DFT results

PbRh₂Te (P-6m2) / r2SCAN meta-GGA / formation energy per atom -0.3 eV per atom
cubic antiperovskite lithium oxide chloride / r2SCAN meta-GGA / formation energy per atom -2.0 eV per atom
K2PdAs2 (Cmcm) / r2SCAN meta-GGA / formation energy per atom -0.6 eV per atom
Ir₂ReLi (P-6m2) / DFT (PBE) / formation energy per atom -0.2 eV per atom
AlMoTi₂ (P4/mmm) / r2SCAN meta-GGA / formation energy per atom -0.4 eV per atom
Ca₂O₂Cl₂ (C2/m) / optB86b-vdW / formation energy per atom -2.3 eV per atom
UAu2Si2 (I4/mmm) / r2SCAN meta-GGA / formation energy per atom -0.4 eV per atom
IrRh₂Ni (P4mm) / r2SCAN meta-GGA / formation energy per atom 0.0 eV per atom